Simulation summary

1. SrCa2Au [P4mm], (110) surface, 10.6 Å film: vdW-DF3-opt2 work function 2.96 eV
2. RuCo2PtAl4 intermetallic [R-3m, rhombohedral], (11-20) face, 6.2 Å thick: DFT-PBEsol surface energy 2.17 J/m²
3. ruthenium iron phosphide RuFeP4 [P2/m, monoclinic], (110) face, 12.2 Å thick: hybrid DFT (HSE06) ionization potential 5.05 eV
4. Ca4AlSn3 [I4/mcm], (101) surface, 13.3 Å film: DFT (r2SCAN) surface energy 0.83 J/m²
5. Mg2Zn2Se3Te [Cm], S substituting for Se (next to 1 Mg and 3 Zn), 1 in 12: HSEsol calculated widest gap near the Fermi level 2.279 eV, calculated gap between filled and empty levels 2.279 eV
6. Mg2Y [I41/amd]: MEAM (force field) lowest optical phonon at the zone centre (negative if imaginary) 62.11 cm⁻¹
7. iron germanide Fe2Ge [I4/mmm, tetragonal], (101) face, 11.3 Å thick: hybrid DFT (HSE06) (remark: doubtful: it includes the strain energy of another functional's geometry) surface energy 1.30 J/m²
8. indium aluminum antimonide In6AlSb7 [I-4m2, tetragonal], neutral missing antimony atom (site 4 of 4), 28-atom supercell, elemental reference states: DFT (r2SCAN) formation energy 2.27 eV